Calculated properties

Task: estimate the DFT-PBEsol result for randomly distributed substitutional Ta on Al sites in aluminum (Fm-3m, no. 225) (5.8 defects per 100 lattice sites).
Answer: shortest Ta–Ta distance 2.80 Å, closest Ta···Al contact 2.73 Å and shortest Al–Al distance 2.70 Å